Relaxed structures from a DFT study of the aqueous cleavage of the Si-O bond of Si(CH2CH2CF3)(OH)2-OSiH3 (a cluster model of a low-k film or a silane's monolayer) by OH⁻; 3 further explicit waters

They can include metastable forms and fragments. Learned potentials proposed many of the starting structures.

The reactants' complex (3 C, 3 F, 16 H, 7 O and 2 Si atoms, charge -1, singlet), relaxed in B3LYP-D4 in a continuum of water:
31
pbc="F F F"
O 0.69 -1.241 -1.123
Si 0.208 0.106 -0.424
O 0.729 0.273 1.146
C 0.745 1.663 -1.311
C 0.313 2.958 -0.614
C 0.759 4.211 -1.322
F 0.378 5.333 -0.66
F 2.107 4.293 -1.456
F 0.251 4.322 -2.575
O -1.463 0.162 -0.37
Si -2.707 0.361 0.675
O 2.554 -2.702 -0.017
O -1.158 -3.354 1.857
O -0.903 -3.29 -0.846
O 1.279 -2.12 2.373
H 1.88 -2.107 -0.482
H 0.907 -0.563 1.647
H 0.334 1.627 -2.334
H 1.843 1.634 -1.41
H -0.782 3.026 -0.53
H 0.723 3.02 0.406
H -2.718 -0.707 1.708
H -3.976 0.295 -0.091
H -2.625 1.676 1.362
H 3.408 -2.258 -0.125
H -1.13 -3.333 0.863
H -1.848 -2.716 2.097
H -1.729 -3.092 -1.311
H -0.312 -2.477 -0.99
H 0.418 -2.589 2.252
H 1.823 -2.413 1.604

The products' complex (3 C, 3 F, 16 H, 7 O and 2 Si atoms, charge -1, singlet), relaxed in B3LYP-D4 in a continuum of water:
31
pbc="F F F"
O 1.7 0.005 -0.591
Si 0.584 1.01 0.09
O -0.898 0.31 0.085
C 0.531 2.584 -0.898
C 0.163 2.379 -2.371
C 0.105 3.66 -3.164
F -0.814 4.536 -2.687
F -0.222 3.437 -4.462
F 1.285 4.328 -3.181
O -1.08 -2.243 0.488
Si -2.112 -3.163 -0.346
O 1.034 1.438 1.616
O 1.253 -0.593 3.393
O 1.519 -2.527 0.338
O -0.989 -2.082 3.097
H 1.716 -0.936 -0.27
H -0.984 -0.692 0.231
H 1.518 3.07 -0.814
H -0.194 3.259 -0.413
H 0.893 1.733 -2.883
H -0.825 1.906 -2.478
H -3.088 -3.873 0.537
H -2.924 -2.368 -1.319
H -1.418 -4.222 -1.142
H 1.112 0.717 2.294
H 0.433 -1.154 3.332
H 1.289 -0.292 4.313
H 1.842 -2.562 1.251
H 0.515 -2.492 0.416
H -0.884 -2.98 3.443
H -1.059 -2.19 2.096

An intermediate (3 C, 3 F, 16 H, 7 O and 2 Si atoms, charge -1, singlet), relaxed in B3LYP-D4 in a continuum of water:
31
pbc="F F F"
O 0.299 -1.925 -0.643
Si -0.462 -1.085 0.631
O -0.941 -1.902 2.038
C -0.727 0.79 0.542
C 0.177 1.465 -0.495
C -0.007 2.957 -0.583
F 0.816 3.518 -1.507
F -1.268 3.317 -0.936
F 0.251 3.595 0.586
O 1.18 -0.867 1.397
Si 1.587 -0.751 2.972
O -2.042 -1.395 -0.167
O 3.325 -0.566 -0.258
O -2.695 0.094 -2.3
O -0.32 -1.151 -3.243
H 1.254 -2.02 -0.521
H -1.149 -0.656 -3.073
H -1.779 1.015 0.316
H -0.511 1.209 1.538
H -0.005 1.077 -1.508
H 1.241 1.302 -0.269
H 1.631 -2.066 3.665
H 2.953 -0.164 3.053
H 0.671 0.139 3.737
H -2.147 -2.311 -0.464
H -1.874 -2.158 2.013
H 2.541 -0.612 0.345
H -2.5 1.015 -2.071
H -2.481 -0.424 -1.472
H -0.059 -1.453 -2.343
H 3.041 0.013 -0.981
